{"formula": "TiIr₄Zn₂Sn", "sg": "P4/mmm, no. 123", "xc": "r²SCAN", "formation energy [eV per atom]": -0.48}